First-principles data

1. surface step CH2OH* → CH2* + OH* on Al-terminated ZrAl3(110) with the D0₂₃ structure: rev-vdW-DF2 (remark: this method missed its lab check) activation energy from the adsorbed reactant 0.74 eV